DFT results

compound; space group; system; method; calculated band gap [eV]; measured
aluminium nitride (AlN); F-43m; uniaxially strained by +0.8% along [111]; PBE0; 5.25; unstrained AlN (zinc blende, F-43m): band gap 5.34 eV (indirect)
indium orthoarsenate (InAsO4); P3_121; -; HSE06@PBE; 4.24; -